First-principles data

Compound  Symmetry  Case  Method  Strain energy Es [meV per atom]  Mean biaxial stress (tension positive) [GPa]
CdZnSe2  R3m  +2% biaxial strain in the (0001) plane  Stillinger-Weber (force field)  7.953  2.489
15R-SiC  R3m  -1.2% biaxial strain in the (0001) plane  Vashishta (force field)  4.348  -5.772